Calculated properties

When tetragonal BaSe2S in #113 is calculated with HSE06, the lattice constant a is 7.177 Å, the lattice constant c is 4.352 Å, the density is 4.849 g/cm³, the mean distance to the nearest neighbour is 2.501 Å and the shortest distance between two atoms is 2.223 Å.

When the (110) surface of BSi2P in I-42d (15.8 Å film) is calculated with HSE06, the calculated smallest direct gap is 0.517 eV.

When vanadium substituting for molybdenum in tetragonal copper molybdenum selenide Cu2MoSe4 in #121 (sublattice concentration 1/5) is calculated with vdW-DF2 (remark: doubtful: it includes the strain energy of another functional's geometry), the substitution energy is -0.5 eV.

When orthorhombic cesium potassium nickel chloride CsKNiCl5 in #44 is calculated with PBEsol+SOC, the largest spin moment on one atom is 0.652 μB and the largest orbital moment on one atom, in size is 0.018 μB.

When tin substituting for antimony (site 4 of 6) in triclinic BiInSb6Te12 in #1 (sublattice concentration 1/12) is calculated with LDA (remark: doubtful: it includes the strain energy of another functional's geometry), the substitution energy is -0.2 eV.

We ran LDA on tellurium substituting for chlorine in tetragonal Rb2GeCl4Br2 in #139 (sublattice concentration 1/16) (remark: doubtful) and found that its calculated widest gap near the Fermi level is 0.463 eV.

We ran r²SCAN on a neutral Nb vacancy (site 1 of 5) in TaNb14Rh in P4/mmm (32-atom cell) and found that its mean outward shift of the defect site's first shell of neighbours is -0.131 Å and its largest shift of a host atom is 0.131 Å.

When a slab model of the (100) surface of MgScHf intermetallic (≈8-Å-thick layer) is calculated with HSE12+SOC, the calculated band gap is 0.0 eV.

When a (110)-oriented cubic tin cobalt germanide SnCoGe surface in #216 (6.2 Å thick) is calculated with LDA (remark: doubtful: the k-mesh, or the interpolation on it, may be too coarse), the density of states within about 0.2 eV of the Fermi level is 0.755 states/eV per atom.

We ran mBJ on orthorhombic rubidium mercury aluminum telluride RbHg2AlTe4 in #23 and found that its calculated band gap is 1.9 eV.

When orthorhombic Co2Pt2NiAl5 intermetallic in #38 is calculated with LDA (remark: doubtful: it includes the strain energy of another functional's geometry), the formation energy is -0.7 eV/atom.

We ran r2SCAN+SOC on a neutral palladium-on-molybdenum antisite in tetragonal MoPt6Pd intermetallic in #123 (32 atoms per supercell) and found that its density of states within about 0.4 eV of the Fermi level is 1.030 states/eV per atom.